DFT results

GGA-PBEsol gives CoTa7 (Pm-3, No. 200) ((001)-plane biaxial strain: +0.75%) a V/N of 17.1 Å³/atom.